Computed values

Calculations on the reaction HI(g) → I(surface) + 1/2 H2(g) on clean Al(110) surface after uptake of 1.1 I atoms/nm² (in-plane supercell area: 0.90 nm2) with r²SCAN+rVV10 (remark: this method missed its lab check) yield a coverage-averaged reaction energy, 0 → this coverage of -1.69 eV. With r2SCAN meta-GGA, we obtain for Cu impurity at the bcc-Mo Σ19(116)[1-10] STGB (lowest-energy interstitial site, one solute atom per 0.61 nm²) (remark: this method missed its lab check) a segregation energy from substitutional solution in bulk molybdenum (negative when the solute is bound) of -0.81 eV.